Formula & Symmetry & Case & Functional & Remark & Result \\
\hline
L21 NbRu2Al & - & +0.5% biaxial strain in the (001) plane & HSE06 & - & strain energy 1.172 meV/atom; half-trace of the in-plane stress tensor (compression negative) 2.600 GPa \\
SrNbNO2 & I4cm & -0.5% uniaxial strain along [110] & r2SCAN & - & strain energy 0.253 meV/atom; σ_uniaxial (tensile > 0) -1.225 GPa \\
BeS & P42/mnm & +1.5% biaxial strain in the (001) plane & PBEsol & - & strain energy 3.118 meV/atom; half-trace of the in-plane stress tensor (compression negative) 2.466 GPa \\
AlP & P42/mnm & +0.5% biaxial strain in the (100) plane & r2SCAN & - & strain energy 0.446 meV/atom; half-trace of the in-plane stress tensor (compression negative) 0.675 GPa \\
2H-YCuO2 & - & +1.6% biaxial strain in the (10-10) plane, other dimensions held & PBEsol & - & strain energy 7.252 meV/atom; half-trace of the in-plane stress tensor (compression negative) 4.935 GPa \\
Al2Se5 & C2/m & -3% uniaxial strain along [010] & r²SCAN+D3(BJ) & - & strain energy 6.920 meV/atom; σ_uniaxial (tensile > 0) -3.023 GPa \\
titanite-type CaGe2O5 & C2/c & -2% biaxial strain in the (001) plane & rigid-ion Morse (force field) & - & strain energy 7.905 meV/atom; half-trace of the in-plane stress tensor (compression negative) -5.551 GPa \\
Al3B2As5 & R3m & +2.4% biaxial strain in the (10-10) plane, other dimensions held & r2SCAN & - & strain energy 15.04 meV/atom; half-trace of the in-plane stress tensor (compression negative) 4.952 GPa \\
MnPtCu2 & I4/mmm & +3% uniaxial strain along [110] & PET-OMat-S (machine-learned potential) & - & strain energy 5.555 meV/atom; σ_uniaxial (tensile > 0) 4.240 GPa \\
Cd2SnO4 & Pbam & +1.2% biaxial strain in the (100) plane & PBEsol & - & strain energy 2.518 meV/atom; half-trace of the in-plane stress tensor (compression negative) 2.619 GPa \\
stannite Cu2ZnGeS4 & I-42m & +0.8% uniaxial strain along [001] & r2SCAN & - & strain energy 0.233 meV/atom; σ_uniaxial (tensile > 0) 0.508 GPa \\
Ge2N2O & Imm2 & +0.8% biaxial strain in the (001) plane & PBEsol & - & strain energy 1.122 meV/atom; half-trace of the in-plane stress tensor (compression negative) 1.675 GPa \\
GaAl3N4 & Amm2 & +2% uniaxial strain along [100], other dimensions held & PET-MAD-S 1.6+D3(BJ) (machine-learned potential) & - & strain energy 5.232 meV/atom; σ_uniaxial (tensile > 0) 7.790 GPa \\
Li2TeIBr5 & Cm & -1% uniaxial strain along [100] & rVV10 & - & strain energy 0.309 meV/atom; σ_uniaxial (tensile > 0) -0.331 GPa \\
Pb3Ge5 & Amm2 & +1.5% biaxial strain in the (010) plane & PET-OMat-S (machine-learned potential) & doubtful: it relaxed to a cell whose proportions differ from the given one's by over 8% & strain energy 1.573 meV/atom; half-trace of the in-plane stress tensor (compression negative) 0.528 GPa \\
ordered Mg0.5Cd0.25Hg0.25Se & Pm & +1% biaxial strain in the (100) plane & PBEsol & - & strain energy 0.995 meV/atom; half-trace of the in-plane stress tensor (compression negative) 0.565 GPa \\
MgBeGe2P4 & I-4 & -2.4% biaxial strain in the (001) plane & CHGNet 0.3.0+D3(BJ) (machine-learned potential) & - & strain energy 1.759 meV/atom; half-trace of the in-plane stress tensor (compression negative) -0.752 GPa \\
AgCuAl2Te4 & I-4 & +3% biaxial strain in the (100) plane & PBEsol & - & strain energy 9.272 meV/atom; half-trace of the in-plane stress tensor (compression negative) 1.710 GPa \\
RbKCaH4 & I4mm & +1.8% shear strain between [001] and [100] & r2SCAN & - & strain energy 0.241 meV/atom; stress in shear 0.211 GPa \\
monoclinic Y2O3 & C2/m & +3.38% shear strain between [100] and [010] & PBEsol & - & strain energy 4.651 meV/atom; stress in shear 3.269 GPa \\
RbMg4P2As & P4/mmm & +2.4% uniaxial strain along [100] & r2SCAN & - & strain energy 3.914 meV/atom; σ_uniaxial (tensile > 0) 2.069 GPa \\
monoclinic Sc2O3 & - & -0.75% uniaxial strain along [001] & PET-OMAD-S (machine-learned potential) & - & strain energy 0.578 meV/atom; σ_uniaxial (tensile > 0) -2.261 GPa \\
cubic AlN & F-43m & -1% uniaxial strain along [110] & r²SCAN+rVV10 & - & strain energy 1.128 meV/atom; σ_uniaxial (tensile > 0) -3.499 GPa \\
Ta2O5 & C2/m & -2% biaxial strain in the (100) plane & SevenNet-0 (machine-learned potential) & doubtful: it relaxed to a cell whose proportions differ from the given one's by over 8% & strain energy 5.220 meV/atom; half-trace of the in-plane stress tensor (compression negative) -2.239 GPa \\